CsLiCd3O4 [P21/m] by DD-r2SCANH with spin-orbit coupling => energy by which the lowest direct gap exceeds the band gap with the DD-r2SCANH functional 0.06 eV
Na3AuO2 [Ibam] by DD-r2SCANH with spin-orbit coupling => energy by which the lowest direct gap exceeds the band gap with the DD-r2SCANH functional 0.15 eV